According to r²SCAN, Ca2Pd5Ga4 (Fmmm) has a formation energy of -0.75 eV per atom.
At the r²SCAN level, La₃Ni₂Si₇ (Cmmm) shows a density of states at the Fermi energy of 0.31 per eV per atom.